{"formula": "gaseous MoFCl3⁻", "case": "quartet, anion of: trichlorofluoromolybdenum", "xc": "ωB97X-D3(BJ)", "internuclear separation R(Mo–F) [Å]": 1.892, "shortest distance from the central molybdenum atom to a ligand chlorine atom [Å]": 2.309, "maximum centre-to-ligand Mo–Cl distance [Å]": 2.387, "minimum bond angle θ(Cl–Mo–Cl) [deg]": 99, "largest Cl–Mo–Cl bond angle [deg]": 146, "minimum Cl-Mo-F angle [deg]": 97}